compound; case; functional; remark; result
MoPt2-type VNi2; (111) surface orientation, in-plane transport direction orthogonal to [1-10], no grain boundaries, purely diffuse surface scattering; r2SCAN + a Boltzmann size-effect model; "not checked against measurements; its bulk resistivity comes from a calculation that missed its lab check"; "resistivity at 295 K for a film thickness of 5 nm 66.9 μΩ cm; resistivity at 295 K for a film thickness of 10 nm 53.9 μΩ cm; resistivity at 295 K for a film thickness of 20 nm 47.1 μΩ cm"
V_O filled by one H in amorphous Ga-Zn-O, Ga:Zn = 5:1; EF = E_CBM, μ referenced to ½O2 and ½H2; HISS; "a learned potential made the glass; not checked against measurements"; "standard deviation of the site-dependent formation energy for the charge state q = +1 0.43 eV; standard deviation of the site-dependent formation energy for the charge state q = -1 0.44 eV"